DFT results

PBEsol on HSE06 geometries run on Si, Fᵢ–Cᵢ pair, charge 0, spin 1/2, about Cs symmetry, nucleus: Si with 1 F at 1.66 Å, 1 C at 1.79 Å and 2 Si at 2.31 Å, 1.79 Å from the atom with the most spin (remark: sensitive to the k-mesh; the isotropic part lacks core polarization) finished: ²⁹Si Fermi contact term = 15.6 MHz, ²⁹Si dipolar hyperfine coupling T (A∥ = a_iso + 2T) = 0.07 MHz
hybrid DFT (HSE06) run on beta-Si₃N₄, N(Si) defect, charge 0, spin 1/2, about C1 symmetry, nucleus: Si with 4 N at 1.72 to 1.79 Å, 2.76 Å from the atom with the most spin (remark: the isotropic part lacks core polarization) finished: ²⁹Si Fermi contact term = -4.40 MHz, ²⁹Si dipolar hyperfine coupling T (A∥ = a_iso + 2T) = -1.51 MHz
DD-PBE0 on HSE06 geometries run on 3C-SiC (space group F4̄3m, no. 216), V(Si)–O(C) pair, 3C polytype, charge -1, spin 1/2, about Cs symmetry, nucleus: Si with 4 C at 1.83 to 1.91 Å, 1.83 Å from the atom with the most spin, mean of 2 alike (remark: the isotropic part lacks core polarization) finished: ²⁹Si Fermi contact term = 27.0 MHz, ²⁹Si dipolar hyperfine coupling T (A∥ = a_iso + 2T) = 0.85 MHz